Relaxed structures from a DFT study of Te on Si's site next to Zn on Si's site in Si (Fd-3m)

They can include metastable forms and reference structures, such as a clean host or a free molecule. Learned potentials proposed many of the starting structures, and made any amorphous part.

A periodic cell (Si254TeZn, charge +1, net moment 1 μB), relaxed in HSE06:
256
Lattice="-10.8781 10.8781 10.8781 10.8781 -10.8781 10.8781 10.8781 10.8781 -10.8781" pbc="T T T"
Si 12.217 9.51 -6.811
Si 9.516 12.237 -6.807
Si 8.151 8.159 -5.439
Si 13.567 8.179 -5.412
Si 10.865 10.88 -5.434
Si 9.514 4.077 -4.078
Si 6.795 6.801 -4.08
Si 12.222 6.789 -4.066
Si 4.08 9.519 -4.079
Si 9.51 9.515 -4.078
Si 6.8 12.235 -4.084
Si 5.439 2.75 -2.746
Si 10.881 2.722 -2.722
Si 16.32 2.704 -2.705
Si 2.721 5.441 -2.721
Si 8.159 5.445 -2.722
Si 13.598 5.438 -2.713
Si 5.437 8.159 -2.72
Si 10.871 8.163 -2.714
Si 2.721 10.877 -2.719
Si 8.154 10.879 -2.718
Si 5.435 13.592 -2.727
Si 4.1 1.393 -1.388
Si 9.521 1.366 -1.362
Si 14.954 1.352 -1.352
Si 20.392 1.36 -1.362
Si 6.801 4.086 -1.365
Si 12.237 4.079 -1.356
Si 17.674 4.078 -1.356
Si 4.079 6.8 -1.36
Si 9.517 6.8 -1.357
Si 14.955 6.797 -1.353
Si 1.367 9.521 -1.352
Si 6.798 9.516 -1.36
Si 4.081 12.235 -1.361
Si 6.804 14.946 -1.372
Si 4.047 17.688 -1.364
Si 10.883 0.007 -0.006
Si 16.318 -0.002 0.003
Si 5.488 0.104 -0.022
Si 2.726 2.727 -0.012
Si 13.599 2.721 0.001
Si 19.034 2.719 0
Si 8.194 2.758 -0.005
Si 0 5.441 0
Si 5.442 5.443 -0.003
Si 10.893 5.456 0
Si 2.721 8.157 0.003
Si 8.158 8.16 0.001
Si -0.002 10.876 0.001
Si 5.438 10.875 -0.002
Si 2.712 13.592 -0.006
Si 8.159 13.591 -0.002
Si 5.405 16.296 -0.032
Si 2.614 18.987 -0.022
Si 1.336 1.383 1.338
Si 6.832 1.416 1.342
Si 1.303 17.643 1.341
Si 9.537 -1.36 1.362
Si 14.958 -1.36 1.358
Si 12.241 1.361 1.36
Si 17.674 1.362 1.36
Si 4.077 4.087 1.354
Si 9.54 4.105 1.36
Si 14.956 4.08 1.362
Si 1.357 6.801 1.361
Si 6.798 6.801 1.359
Si 12.246 6.808 1.363
Si -1.361 9.519 1.362
Si 4.079 9.517 1.358
Si 9.52 9.517 1.36
Si 1.357 12.235 1.36
Si 6.803 12.229 1.357
Si 4.079 14.938 1.362
Te 5.433 -2.713 2.724
Si 10.895 -2.72 2.718
Si 16.317 -2.717 2.715
Si 8.19 0.041 2.691
Si 13.6 0.001 2.717
Si 19.032 -0.001 2.717
Si -0.019 2.737 2.716
Si 5.449 2.739 2.712
Si 10.888 2.731 2.715
Si 16.316 2.722 2.721
Si 2.719 5.443 2.717
Si 8.163 5.447 2.718
Si 13.601 5.443 2.721
Si -0.003 8.159 2.721
Si 5.436 8.158 2.715
Si 10.88 8.161 2.721
Si 2.718 10.875 2.717
Si 8.161 10.874 2.72
Si -0.012 13.587 2.715
Si 5.439 13.581 2.718
Si 2.678 16.285 2.691
Si -0.02 19.026 2.712
Si 2.635 0.084 2.773
Si 14.958 -4.073 4.072
Si 12.246 -1.357 4.081
Si 17.674 -1.359 4.077
Si 4.087 1.38 4.068
Si 9.536 1.376 4.088
Si 14.959 1.359 4.077
Si -4.081 4.082 4.081
Si 1.36 4.08 4.072
Si 6.801 4.091 4.08
Si 12.242 4.084 4.081
Si -1.364 6.8 4.081
Si 4.078 6.801 4.077
Si 9.519 6.803 4.079
Si -4.082 9.518 4.083
Si 1.36 9.516 4.077
Si 6.791 9.517 4.072
Si -1.365 12.233 4.081
Si 4.076 12.229 4.081
Si 9.523 12.231 4.08
Si 1.343 14.939 4.088
Si 6.8 14.931 4.079
Si -1.372 17.674 4.08
Si 6.944 -1.249 4.215
Si 3.968 17.531 4.215
Si 10.889 -5.447 5.446
Si 16.316 -5.428 5.428
Si 13.601 -2.719 5.439
Si 10.887 0.001 5.44
Si 16.315 -0.001 5.437
Si -2.721 2.72 5.437
Si 2.717 2.732 5.444
Si 8.159 2.728 5.438
Si 13.598 2.717 5.435
Si -5.441 5.442 5.443
Si -0.001 5.44 5.437
Si 5.438 5.446 5.439
Si 10.878 5.44 5.437
Si -2.724 8.159 5.443
Si 2.72 8.16 5.437
Si 8.147 8.159 5.428
Si -5.44 10.878 5.443
Si 0.002 10.877 5.435
Si 5.438 10.874 5.439
Si -2.721 13.597 5.437
Si 2.717 13.588 5.44
Si 8.166 13.586 5.446
Si -0.009 16.316 5.437
Si 8.211 -2.745 5.487
Si 5.418 0.03 5.466
Si 5.464 16.264 5.487
Si 9.521 -6.803 6.801
Si 14.957 -6.78 6.781
Si 6.8 -4.081 6.819
Si 12.243 -4.077 6.801
Si 4.082 -1.363 6.814
Si 9.547 -1.351 6.825
Si 1.362 1.357 6.791
Si 6.808 1.375 6.813
Si 12.242 1.361 6.801
Si -1.359 4.078 6.794
Si 4.082 4.087 6.801
Si 9.52 4.083 6.8
Si 14.956 4.075 6.793
Si -4.088 6.807 6.807
Si 1.362 6.797 6.794
Si 6.796 6.802 6.798
Si 12.233 6.8 6.798
Si -1.357 9.52 6.793
Si 4.078 9.516 6.799
Si 9.499 9.518 6.781
Si -4.081 12.242 6.798
Si 1.357 12.233 6.801
Si 6.796 12.232 6.801
Si 4.07 14.928 6.825
Si 10.847 8.158 8.132
Si 10.881 -8.162 8.161
Si 8.165 -5.446 8.167
Si 5.44 -2.721 8.172
Si 10.893 -2.723 8.173
Si 2.715 0.004 8.162
Si 8.159 -0.001 8.165
Si 0 2.719 8.155
Si 5.434 2.726 8.165
Si 10.875 2.716 8.156
Si -2.723 5.441 8.153
Si 2.718 5.443 8.16
Si 8.152 5.438 8.157
Si 13.592 5.43 8.151
Si -5.451 8.17 8.172
Si 0.005 8.162 8.151
Si 5.438 8.159 8.159
Si -8.156 10.875 8.174
Si -2.712 10.883 8.151
Si 2.72 10.876 8.159
Si 8.156 10.876 8.157
Si 12.237 -6.795 9.516
Si 9.519 -4.077 9.523
Si 1.359 -1.36 9.52
Si 6.8 -1.358 9.525
Si -1.357 1.356 9.514
Si 4.079 1.36 9.52
Si 9.518 1.36 9.522
Si 1.363 4.076 9.514
Si 6.797 4.08 9.521
Si 12.231 4.076 9.516
Si -1.349 6.793 9.506
Si 4.081 6.799 9.518
Si 9.511 6.796 9.513
Si -4.091 9.549 9.514
Si 1.362 9.516 9.517
Si 6.797 9.518 9.518
Si 12.204 9.497 9.49
Si -2.699 8.192 10.846
Si 5.439 -5.44 10.882
Si 2.722 -2.715 10.881
Si 8.158 -2.72 10.882
Si 0 -0.001 10.879
Si 5.433 -0.003 10.881
Si 2.719 2.719 10.879
Si 8.141 2.704 10.878
Si 0.006 5.438 10.876
Si 5.437 5.439 10.879
Si 10.839 5.403 10.873
Si 2.722 8.159 10.877
Si 8.154 8.155 10.875
Si 10.87 10.87 10.866
Zn -6.972 9.691 11.99
Si -3.942 6.661 12.128
Si 9.505 -6.786 12.233
Si 6.794 -4.076 12.24
Si 4.08 -1.361 12.241
Si 1.368 1.35 12.237
Si 6.789 1.351 12.241
Si -1.333 4.051 12.228
Si 4.08 4.077 12.238
Si 9.492 4.057 12.238
Si 1.368 6.794 12.235
Si 6.796 6.799 12.237
Si 9.51 9.52 12.232
Si 8.151 -5.433 13.6
Si 5.438 -2.719 13.601
Si 2.723 -0.004 13.602
Si 8.154 -0.004 13.599
Si 0.015 2.704 13.602
Si 5.436 2.717 13.6
Si -2.671 5.39 13.623
Si 2.723 5.436 13.599
Si 8.15 5.434 13.596
Si 4.079 -4.077 14.961
Si 1.36 -1.36 14.96
Si 4.079 1.358 14.96
Si 1.366 4.074 14.958
Si 6.794 4.078 14.957
Si -1.334 6.796 14.957
Si 2.719 -2.719 16.321
Si 0.002 -0.002 16.322
Si 2.721 2.716 16.322
Si 4.074 -1.355 17.68
Si 1.364 1.354 17.685

A periodic cell (Si254TeZn), relaxed in HSE06:
256
Lattice="-10.8781 10.8781 10.8781 10.8781 -10.8781 10.8781 10.8781 10.8781 -10.8781" pbc="T T T"
Si 9.518 9.518 -9.516
Si 10.881 8.161 -8.158
Si 8.158 10.88 -8.16
Si 9.521 6.801 -6.799
Si 8.149 8.159 -5.452
Si 5.441 5.445 -5.439
Si 8.159 13.594 -5.441
Si 5.438 16.292 -5.418
Si 4.088 4.104 -4.055
Si 9.521 4.079 -4.079
Si 6.8 6.801 -4.079
Si 12.238 6.794 -4.081
Si 4.08 9.52 -4.079
Si 9.505 9.515 -4.097
Si 6.796 12.237 -4.082
Si 4.082 14.939 -4.066
Si 5.441 2.719 -2.714
Si 16.316 2.724 -2.717
Si 8.157 5.437 -2.721
Si 13.604 5.418 -2.74
Si 2.716 5.452 -2.706
Si 5.438 8.159 -2.72
Si 10.857 8.159 -2.744
Si 2.718 10.877 -2.719
Si 8.153 10.873 -2.729
Si 5.438 13.585 -2.71
Si 2.725 16.307 -2.714
Si 4.081 1.362 -1.353
Si 9.521 1.359 -1.357
Si 14.957 1.362 -1.36
Si 20.392 1.36 -1.354
Si 1.359 4.083 -1.354
Si 6.8 4.079 -1.357
Si 12.238 4.077 -1.365
Si 4.081 6.806 -1.352
Si 9.521 6.794 -1.365
Si 14.928 6.783 -1.375
Si 6.798 9.518 -1.36
Si 12.233 9.485 -1.39
Si 4.077 12.231 -1.354
Si 9.507 12.243 -1.373
Si 1.36 14.955 -1.357
Si 6.796 14.957 -1.361
Si 1.358 20.395 -1.353
Si -0.001 0.001 0.003
Si 10.881 0 0.002
Si 16.315 0.003 0.002
Si 2.719 2.72 0.003
Si 8.149 2.707 0.001
Si 13.599 2.723 -0.001
Si 5.438 5.438 0.001
Si 10.857 5.414 0.001
Si 13.552 8.12 -0.039
Si 2.716 8.16 0.002
Si 8.157 8.152 -0.007
Si 10.858 10.845 -0.041
Si 5.437 10.873 0.001
Si 2.719 13.595 0.002
Si 8.152 13.597 -0.002
Si 0.012 16.326 0.001
Si 12.233 6.769 1.326
Si 4.08 -1.361 1.362
Si 9.518 -1.358 1.359
Si 14.958 -1.358 1.359
Si 1.367 1.352 1.362
Si 6.793 1.353 1.362
Si 12.24 1.362 1.358
Si 17.677 1.362 1.36
Si -1.344 4.063 1.362
Si 4.08 4.079 1.362
Si 9.505 4.061 1.356
Si 14.961 4.083 1.356
Si 1.357 6.798 1.36
Si 6.798 6.798 1.36
Si 4.077 9.517 1.359
Si 9.507 9.519 1.36
Si 1.357 12.235 1.358
Si 6.792 12.24 1.358
Si -1.342 14.97 1.357
Si 4.077 14.958 1.36
Si 1.366 17.682 1.362
Si 5.437 -2.718 2.723
Si 10.877 -2.717 2.72
Si 2.723 -0.004 2.722
Si 8.158 -0.001 2.721
Si 13.601 0.002 2.716
Si 0.01 2.709 2.719
Si 5.437 2.716 2.72
Si 10.878 2.718 2.719
Si 16.318 2.723 2.719
Si -2.699 5.418 2.714
Si 2.718 5.439 2.718
Si 8.153 5.429 2.714
Si 13.601 5.442 2.717
Si 10.858 8.117 2.687
Si -0.003 8.158 2.719
Si 5.437 8.16 2.715
Si 2.717 10.874 2.716
Si 8.146 10.876 2.718
Si 0.001 13.597 2.719
Si 5.436 13.599 2.721
Si -2.71 16.323 2.715
Si 2.721 16.317 2.721
Si 4.079 -4.08 4.082
Si 9.514 -4.074 4.08
Si 14.959 -4.073 4.081
Si 1.362 -1.361 4.082
Si 6.799 -1.36 4.082
Si 12.245 -1.358 4.072
Si 17.671 -1.358 4.072
Si -1.357 1.357 4.079
Si 4.081 1.357 4.082
Si 9.521 1.359 4.077
Si 14.959 1.362 4.077
Si -4.074 4.077 4.079
Si 1.362 4.076 4.079
Si 6.796 4.076 4.079
Si 12.244 4.079 4.073
Si -1.358 6.794 4.079
Si 4.077 6.804 4.073
Si 9.507 6.785 4.084
Si -4.05 9.485 4.083
Si 1.357 9.517 4.077
Si 6.792 9.516 4.081
Si -1.36 12.232 4.073
Si 4.077 12.231 4.072
Si 9.498 12.238 4.079
Si -4.066 14.968 4.084
Si 1.36 14.954 4.077
Si 12.108 9.407 4.209
Si 5.438 -5.437 5.444
Si 10.872 -5.431 5.446
Si 2.72 -2.72 5.442
Si 8.156 -2.719 5.444
Si 13.597 -2.717 5.44
Si 0 -0.001 5.438
Si 5.44 -0.001 5.442
Si 10.888 -0.001 5.429
Si 16.315 0 5.436
Si 2.72 2.719 5.438
Si 8.159 2.718 5.436
Si 13.598 2.718 5.439
Si 0.003 5.438 5.437
Si 5.438 5.448 5.427
Si 10.88 5.431 5.437
Si 2.719 8.161 5.436
Si 8.152 8.156 5.439
Si 0.001 10.877 5.439
Si 5.436 10.879 5.44
Si -2.712 13.595 5.437
Si 2.72 13.587 5.429
Si 0.002 16.316 5.436
Si 13.631 8.117 5.459
Si -2.696 8.159 5.459
Si -5.398 10.845 5.459
Si 10.834 10.898 5.483
Si 9.513 -6.794 6.804
Si 6.791 -4.072 6.808
Si 12.237 -4.074 6.803
Si 4.083 -1.363 6.803
Si 9.534 -1.358 6.783
Si 1.366 1.353 6.799
Si 6.804 1.36 6.797
Si 12.24 1.359 6.796
Si -1.36 4.079 6.796
Si 4.083 4.092 6.781
Si 9.519 4.076 6.799
Si -4.074 6.794 6.797
Si 1.36 6.801 6.796
Si 6.796 6.797 6.799
Si 12.233 6.785 6.81
Si -6.799 9.519 6.81
Si -1.342 9.515 6.812
Si 4.077 9.518 6.799
Si 9.493 9.51 6.824
Si -4.066 12.243 6.81
Si 1.36 12.236 6.796
Si 6.793 12.238 6.803
Si 4.077 14.941 6.783
Si 8.179 -0.006 8.138
Si 5.438 2.74 8.134
Si 2.725 5.445 8.149
Si 10.872 -8.152 8.166
Si 8.153 -5.434 8.164
Si 5.435 -2.715 8.177
Si 10.873 -2.719 8.161
Si 2.723 -0.003 8.162
Si 0.002 2.717 8.151
Si 10.881 2.718 8.158
Si -2.718 5.437 8.16
Si 8.16 5.44 8.157
Si -5.432 8.151 8.16
Si 0.012 8.159 8.168
Si 5.438 8.159 8.158
Si 10.878 8.156 8.165
Si -8.157 10.876 8.171
Si -2.71 10.873 8.164
Si 2.721 10.88 8.159
Si 8.145 10.881 8.173
Si 0.002 13.595 8.158
Si 6.791 -6.79 9.526
Si 9.509 -4.072 9.526
Si 12.235 -1.36 9.518
Si 6.814 -1.33 9.503
Si 4.113 1.364 9.489
Si 9.52 1.359 9.513
Si 1.355 4.09 9.505
Si 6.804 4.077 9.513
Si -6.799 6.798 9.519
Si -1.36 6.801 9.517
Si 4.079 6.799 9.518
Si 9.518 6.797 9.521
Si -4.079 9.518 9.519
Si 1.366 9.52 9.524
Si 6.791 9.517 9.526
Si 5.477 0.044 10.841
Si 2.752 2.739 10.837
Si 8.156 -8.154 10.879
Si 5.435 -5.421 10.883
Si 10.873 -5.437 10.879
Si 8.14 -2.716 10.882
Si 10.875 -0.001 10.877
Si 8.183 2.74 10.879
Si -5.44 5.439 10.879
Si 0 5.445 10.876
Si 5.446 5.44 10.871
Si -8.154 8.159 10.88
Si -2.719 8.159 10.879
Si 2.724 8.161 10.879
Si 8.159 8.159 10.879
Si -5.44 10.873 10.88
Zn 4.283 -1.566 12.033
Si 1.231 1.489 12.127
Si 9.514 -1.363 12.234
Si 6.828 1.364 12.204
Si -1.385 4.104 12.229
Si 4.079 4.091 12.238
Si -4.087 6.806 12.236
Si 1.358 6.805 12.236
Si 6.799 6.799 12.238
Si 6.815 -4.095 12.268
Si 5.477 -2.757 13.642
Te 2.735 -0.017 13.582
Si 8.155 -0.003 13.595
Si 5.48 2.739 13.565
Si -0.044 2.763 13.618
Si -2.733 5.453 13.601
Si 2.721 5.451 13.596
Si 5.438 8.161 13.593
Si 4.113 -4.109 14.962
Si -4.085 4.083 14.958
Si 1.36 4.099 14.957
Si 4.19 1.488 15.086
Si -2.727 2.726 16.324
Si 2.699 2.763 16.361
Si 1.36 1.359 17.697

A periodic cell (Si254TeZn, charge +1, net moment 1 μB), relaxed in DD-r2SCAN (8.5% exact exchange):
256
Lattice="-10.8755 10.8755 10.8755 10.8755 -10.8755 10.8755 10.8755 10.8755 -10.8755" pbc="T T T"
Si 12.218 9.513 -6.812
Si 9.515 12.234 -6.805
Si 10.866 5.437 -5.439
Si 8.15 8.157 -5.438
Si 13.563 8.178 -5.412
Si 10.864 10.877 -5.434
Si 9.512 4.077 -4.076
Si 14.944 4.05 -4.053
Si 6.794 6.799 -4.079
Si 12.219 6.788 -4.065
Si 4.079 9.517 -4.078
Si 9.508 9.513 -4.077
Si 6.798 12.231 -4.083
Si 5.437 2.747 -2.743
Si 10.878 2.721 -2.721
Si 16.316 2.704 -2.704
Si 2.721 5.439 -2.72
Si 8.157 5.444 -2.72
Si 13.594 5.436 -2.712
Si 5.436 8.157 -2.719
Si 10.868 8.161 -2.713
Si 2.72 10.874 -2.718
Si 8.152 10.876 -2.718
Si 5.433 13.589 -2.727
Si 4.098 1.389 -1.384
Si 9.518 1.365 -1.361
Si 14.951 1.352 -1.351
Si 20.387 1.36 -1.361
Si 6.799 4.085 -1.364
Si 12.234 4.078 -1.356
Si 17.67 4.077 -1.355
Si 4.078 6.798 -1.36
Si 9.514 6.799 -1.356
Si 14.951 6.796 -1.353
Si 1.367 9.518 -1.351
Si 6.796 9.513 -1.359
Si 4.079 12.232 -1.36
Si 6.803 14.941 -1.372
Si 4.049 17.684 -1.363
Si 10.88 0.006 -0.006
Si 16.314 -0.002 0.003
Si 5.477 0.093 -0.018
Si 2.724 2.725 -0.01
Si 13.596 2.72 0.001
Si 19.03 2.719 0
Si 8.188 2.755 -0.003
Si 0 5.44 0
Si 5.44 5.442 -0.003
Si 10.889 5.454 0
Si 2.721 8.156 0.003
Si 8.156 8.158 0.002
Si -0.002 10.874 0.001
Si 5.437 10.873 -0.001
Si 2.712 13.589 -0.006
Si 8.157 13.587 -0.002
Si 5.406 16.291 -0.032
Si 2.626 18.992 -0.018
Si 1.338 1.38 1.343
Si 6.825 1.409 1.34
Si 1.309 17.644 1.34
Si 9.534 -1.36 1.362
Si 14.955 -1.359 1.359
Si 12.237 1.361 1.36
Si 17.67 1.362 1.36
Si 4.076 4.084 1.354
Si 9.535 4.102 1.359
Si 14.953 4.079 1.362
Si 1.357 6.799 1.36
Si 6.796 6.799 1.359
Si 12.242 6.806 1.363
Si -1.361 9.517 1.362
Si 4.078 9.515 1.359
Si 9.518 9.515 1.36
Si 1.357 12.232 1.36
Si 6.801 12.226 1.357
Si 4.078 14.936 1.362
Te 5.425 -2.707 2.714
Si 10.891 -2.719 2.718
Si 16.313 -2.716 2.715
Si 8.187 0.041 2.691
Si 13.597 0.001 2.717
Si 19.027 -0.001 2.716
Si -0.018 2.737 2.716
Si 5.446 2.736 2.712
Si 10.885 2.731 2.715
Si 16.312 2.721 2.72
Si 2.719 5.442 2.716
Si 8.161 5.445 2.718
Si 13.597 5.442 2.72
Si -0.003 8.157 2.72
Si 5.435 8.157 2.715
Si 10.877 8.159 2.721
Si 2.717 10.873 2.717
Si 8.159 10.872 2.72
Si -0.012 13.584 2.715
Si 5.437 13.578 2.718
Si 2.678 16.283 2.691
Si -0.018 19.023 2.712
Si 2.649 0.07 2.757
Si 9.541 -4.08 4.078
Si 14.954 -4.072 4.072
Si 12.243 -1.357 4.08
Si 17.67 -1.359 4.077
Si 4.081 1.376 4.064
Si 9.534 1.376 4.087
Si 14.955 1.359 4.077
Si -4.08 4.081 4.08
Si 1.36 4.079 4.071
Si 6.799 4.089 4.079
Si 12.239 4.083 4.08
Si -1.363 6.799 4.08
Si 4.077 6.799 4.077
Si 9.516 6.801 4.079
Si -4.081 9.516 4.081
Si 1.359 9.514 4.077
Si 6.79 9.515 4.072
Si -1.365 12.23 4.08
Si 4.075 12.227 4.08
Si 9.52 12.228 4.079
Si 1.342 14.936 4.087
Si 6.799 14.929 4.079
Si -1.37 17.67 4.079
Si 6.94 -1.248 4.213
Si 3.966 17.529 4.212
Si 10.886 -5.446 5.445
Si 16.312 -5.427 5.428
Si 13.598 -2.719 5.438
Si 10.884 0.002 5.439
Si 16.311 -0.001 5.436
Si -2.721 2.719 5.436
Si 2.717 2.73 5.442
Si 8.157 2.728 5.437
Si 13.594 2.717 5.434
Si -5.44 5.441 5.442
Si -0.001 5.439 5.436
Si 5.437 5.444 5.438
Si 10.875 5.439 5.436
Si -2.723 8.158 5.442
Si 2.72 8.158 5.436
Si 8.146 8.157 5.428
Si -5.439 10.876 5.441
Si 0.001 10.875 5.434
Si 5.437 10.871 5.438
Si -2.721 13.594 5.436
Si 2.717 13.585 5.439
Si 8.164 13.584 5.445
Si 8.207 -2.743 5.484
Si 5.416 0.031 5.463
Si 5.462 16.263 5.484
Si 9.519 -6.801 6.8
Si 14.953 -6.779 6.781
Si 6.798 -4.079 6.816
Si 12.24 -4.076 6.799
Si 4.081 -1.362 6.811
Si 9.543 -1.35 6.823
Si 1.361 1.357 6.79
Si 6.806 1.375 6.811
Si 12.239 1.361 6.799
Si -1.358 4.076 6.792
Si 4.081 4.086 6.799
Si 9.517 4.082 6.799
Si 14.952 4.075 6.792
Si -4.086 6.805 6.805
Si 1.362 6.796 6.793
Si 6.795 6.8 6.796
Si 12.231 6.799 6.797
Si -6.803 9.521 6.8
Si -1.357 9.517 6.792
Si 4.077 9.514 6.798
Si 9.498 9.516 6.781
Si -4.08 12.239 6.797
Si 1.357 12.23 6.799
Si 6.794 12.229 6.799
Si 0.005 8.161 8.149
Si 10.847 8.157 8.133
Si 10.878 -8.159 8.159
Si 8.163 -5.444 8.165
Si 5.438 -2.72 8.17
Si 10.89 -2.722 8.171
Si 2.714 0.004 8.16
Si 8.157 0 8.163
Si 0 2.719 8.154
Si 5.433 2.726 8.163
Si 10.872 2.716 8.155
Si -2.722 5.44 8.151
Si 2.718 5.441 8.158
Si 8.15 5.437 8.155
Si 13.589 5.43 8.15
Si -5.449 8.167 8.17
Si 5.437 8.158 8.157
Si -8.155 10.873 8.172
Si -2.712 10.88 8.151
Si 2.72 10.874 8.157
Si 8.154 10.873 8.156
Si 12.234 -6.793 9.515
Si 9.517 -4.076 9.52
Si 1.359 -1.36 9.518
Si 6.798 -1.357 9.523
Si -1.357 1.355 9.512
Si 4.078 1.359 9.517
Si 9.516 1.36 9.52
Si 1.364 4.075 9.512
Si 6.795 4.08 9.519
Si 12.229 4.076 9.514
Si -1.347 6.791 9.503
Si 4.08 6.798 9.516
Si 9.509 6.795 9.512
Si -4.091 9.545 9.513
Si 1.361 9.514 9.516
Si 6.795 9.516 9.516
Si 12.205 9.496 9.491
Si -2.698 8.188 10.843
Si 5.437 -5.438 10.879
Si 2.721 -2.714 10.878
Si 8.156 -2.719 10.879
Si 0 -0.001 10.877
Si 5.433 -0.003 10.878
Si 2.719 2.718 10.877
Si 8.14 2.705 10.876
Si 0.006 5.436 10.874
Si 5.436 5.438 10.877
Si 10.839 5.405 10.872
Si 2.721 8.157 10.874
Si 8.152 8.154 10.873
Si 10.869 10.87 10.865
Zn -6.973 9.691 11.994
Si -3.94 6.659 12.124
Si 9.503 -6.785 12.23
Si 6.793 -4.074 12.236
Si 4.079 -1.361 12.238
Si 1.368 1.35 12.234
Si 6.788 1.352 12.238
Si -1.332 4.05 12.226
Si 4.079 4.076 12.235
Si 9.492 4.058 12.235
Si 1.367 6.793 12.232
Si 6.795 6.797 12.234
Si 9.51 9.518 12.23
Si 8.149 -5.431 13.597
Si 5.436 -2.718 13.598
Si 2.722 -0.004 13.599
Si 8.152 -0.003 13.596
Si 0.015 2.703 13.599
Si 5.435 2.716 13.596
Si -2.671 5.389 13.619
Si 2.722 5.435 13.596
Si 8.149 5.433 13.593
Si 4.078 -4.076 14.957
Si 1.36 -1.36 14.957
Si 4.078 1.358 14.957
Si 1.366 4.073 14.955
Si 6.793 4.078 14.954
Si 2.718 -2.718 16.317
Si 0.002 -0.002 16.318
Si 2.72 2.716 16.318
Si 1.364 1.355 17.68
